First-principles data

* Zr₂GaN in No. 160, neutral Ga monovacancy (V_Ga), 28-atom cell: r2SCAN+D3(BJ) N(E) within ~0.4 eV of E_F 0.451 states/eV per atom